{"formula": "Al₃Ga₅N₈", "sg": "Cm, no. 8", "case": "+1% axial strain in the [001] direction", "xc": "PET-OMat-S (machine-learned potential)", "average volume per atom [Å3/atom]": 11}
{"formula": "SiTe2", "sg": "I-42d", "xc": "GLLB-SC", "calculated band-gap energy [eV]": 1.6}
{"formula": "SnSe", "case": "sheet", "xc": "SCAN", "ionization potential [eV]": 4.2}
{"formula": "cristobalite-type BPO4", "sg": "I-4", "case": "-1.5% uniaxial strain along [110]", "xc": "r²SCAN", "strain energy [meV per atom]": 0.775, "uniaxial stress (+ tensile, − compressive) [GPa]": -1.573}
{"formula": "SbBr4", "sg": "Cmmm", "xc": "PBE+D3(BJ)", "remark": "doubtful", "electronic density of states near the Fermi level (within about 0.4 eV) [states/eV per atom]": 0.240}
{"formula": "BGaS₂", "sg": "P-6m2, no. 187", "case": "(0001) in-plane biaxial strain of +2.4%", "xc": "rev-vdW-DF2", "lattice parameter along the a axis [Å]": 3.366, "lattice constant c [Å]": 14.64, "crystal density [g/cm3]": 3.345, "nearest-neighbor distance averaged over all atoms [Å]": 2.100, "minimum distance from S to its nearest neighbors [Å]": 2.106, "longest S bond length in the first coordination shell [Å]": 2.285}
{"formula": "MoSe₈TiW₂", "sg": "Pmm2, no. 25", "case": "(010) in-plane biaxial strain of +1%", "xc": "PBE+D3(BJ)", "electronic density of states near the Fermi level (within about 0.4 eV) [states/eV per atom]": 0.316, "strain energy [meV per atom]": 2.443, "⟨σ∥⟩ (tension positive) [GPa]": 2.030}
{"formula": "FeMn₂Ni", "sg": "P4/mmm, no. 123", "case": "+1.5% biaxial (100) strain at constant perpendicular cell length", "xc": "WC", "remark": "doubtful", "electronic density of states near the Fermi level (within about 0.2 eV) [states/eV per atom]": 1.450, "Fermi velocity averaged over the Fermi surface [10⁵ m/s]": 2.538}
{"formula": "monoclinic zirconium oxide", "sg": "P2₁/c, no. 14", "xc": "GGA-PBEsol", "electron band mass [m0]": 1.40}
{"formula": "sodium orthoantimonate", "sg": "P-43n, no. 218", "xc": "r2SCAN+rVV10", "hole eff. mass (directional harmonic avg.) [m0]": 3.083}
{"formula": "BiGe₂Sb₃Te₈", "sg": "Cm, no. 8", "case": "under 3 GPa", "xc": "GGA-PBE", "average volume per atom [Å3/atom]": 29}
{"formula": "Al₂GaP₃", "sg": "Cc, no. 9", "xc": "optB88-vdW", "remark": "doubtful: it includes the strain energy of another functional's geometry", "ΔEf [eV per atom]": -0.6}